Computed values

Calculations on ordered CaTe0.2Se0.8 (Immm) with DFT-HSE06 yield a calculated E_g^dir of 2.784 eV.

Calculations on rock-salt SrO (Fm-3m) (-0.8% biaxial strain in the (001) plane) with DD-r2SCANH yield a calculated E_g^dir of 6.161 eV. As measured, unstrained SrO (NaCl structure, Fm-3m) has a smallest direct gap of 5.79 eV (2 K, at X).

With DFT-HSE06, we obtain for TiSiC2 (R3m) (-1% biaxial strain in the (0001) plane) a calculated E_g^dir of 1.913 eV, a strain-induced change in total energy of 3.240 meV/atom and an average in-plane stress (tensile positive) of -4.551 GPa.

With MGGAC, we obtain for magnesium zinc telluride (MgZn2Te3) (Imm2) a calculated E_g^dir of 3.048 eV.